At the HSE06 hybrid DFT level, La substituting for Zr in a TiN(001)/monoclinic ZrO$_2$(010)/TiN(001) stack (10.7 Å from the electrode's outer plane at interface 2, in the monoclinic ZrO2, at a site bonded to 7 O, 9.2×10¹³ per cm²) (remark: one site in one model) shows a formal charge state of the defect at the electrode's E$_F$ of -1 e, a number of electrons donated to the metal gate by the defect, Bader partitioning of -0.37, a nearest-neighbour distance of the La atom (La–O) of 2.28 Å and a Bader charge of the La atom of 2.18 e.